{"compound": "CrPd8", "space_group": "I4/mmm, no. 139", "method": "DFT-r2SCAN", "theoretical band gap [eV]": 0.00}
{"compound": "CuMnPdO4", "space_group": "Imma, no. 74", "method": "r2SCAN+U", "theoretical band gap [eV]": 0.32}
{"compound": "FeBr2Cl", "space_group": "Imm2", "method": "DFT-HSE06", "theoretical band gap [eV]": 2.49}
{"compound": "ilmenite-type CuVO3", "space_group": "R-3, no. 148", "method": "DFT-HSE06", "theoretical band gap [eV]": 1.45}
{"compound": "SrLaTiO4", "space_group": "Aem2, no. 39", "method": "r2SCAN+U", "theoretical band gap [eV]": 0.66}
{"compound": "C17H15NO3", "space_group": "P-1, no. 2", "method": "DFT-HSE06", "theoretical band gap [eV]": 3.14}
{"compound": "Ni4AlSi3", "space_group": "R3, no. 146", "method": "DFT-r2SCAN", "theoretical band gap [eV]": 0.00}
{"compound": "NaLiPb2Cl6", "space_group": "R3, no. 146", "method": "DFT-HSE06", "theoretical band gap [eV]": 4.91}